Crystal; Space group; System; Theory; Remark; Formation energy [eV/atom]; measured
RbS₄I; F4̄3m, #216; -; DFT (PBEsol); doubtful: it includes the strain energy of another functional's geometry; 0.30; -
Al3GaO6; R-3; R-3 order with 50% unlike pairs; MACE-MPA-0 (machine-learned potential); -; -2.87; -
VGeAl; Fdd2, #43; -; DFT (PBEsol); -; -0.30; -
AuScZn2; Fm-3m; -; DFT (PBE); -; -0.45; -
Al₂PCl; P3m1, #156; -; MACE-MPA-0 (machine-learned potential); doubtful: it includes the strain energy of another functional's geometry; -0.33; -
ScGe₂GaTe₅; P3m1, #156; -; rev-vdW-DF2; -; -0.42; -
ErEu₂Si₄; Cmcm, #63; -; PBE+U; -; -0.45; -
TiNbRu₄Al₂; P4/mmm, #123; -; WC; -; -0.70; -
CdMn2ZnSe4; Pm; -; DFT (PBEsol); "not the ground state; doubtful: it includes the strain energy of another functional's geometry"; -0.37; -
Hf₂Zr₂CN₃; R3m, #160; -; PET-OMat-S (machine-learned potential); -; -1.63; -
NiAs-type NiS; -; -; rSCAN; -; -0.37; formation enthalpy = -92.8 kJ/mol (NiAs type, 298 K)
IrPtCoAl₃; P4mm, #99; -; DFT (PBEsol); -; -0.80; -
LiHP₂O₆; R32, #155; -; DFT (PBEsol); -; -1.63; -
VSi; F4̄3m, #216; -; MACE-MPA-0 (machine-learned potential); -; 0.97; -
Mn₂AuAl; P4/mmm, #123; -; MACE-MPA-0 (machine-learned potential); -; -0.09; -
La₂PtTiS₆; Fm3̄m, #225; -; DFT (PBE); -; -1.21; -
InN; -; -; DFT (PBE); -; 0.10; formation enthalpy = -4.8 kcal/mol (298 K)
VNbC₂; P4/mmm, #123; -; PET-MAD-S 1.6 (machine-learned potential); -; -0.57; -
kappa-Fe3AlC; Pm-3m; -; DFT-LDA; doubtful: it includes the strain energy of another functional's geometry; -0.21; -
SiSn; Imm2, #44; -; AM05; -; 0.15; -
BiP₆; C2/m, #12; -; DFT (PBEsol); -; 0.14; -
PtOSe; P3m1; -; DFT-LDA; -; -0.50; -
FeNbS₂Se₂; P6̄m2, #187; -; r2SCAN meta-GGA; doubtful: it includes the strain energy of another functional's geometry; -0.70; -
BiAlO₂Te; I4mm, #107; -; DFT-LDA; -; -1.50; -